compound; system; theory; remark; mean Br-Mo ICOHP (added Br bonded to 4 Mo) [eV]; mean Br-Mo bond order ICOBI (added Br bonded to 4 Mo)
Br adsorbed on clean Mo(100), coverage 7.6 nm⁻²; in-plane supercell area: 0.79 nm2; r2SCAN+rVV10; "from a provisional projection; r2SCAN+rVV10's magnetism here may be an artefact"; -1.39; 0.23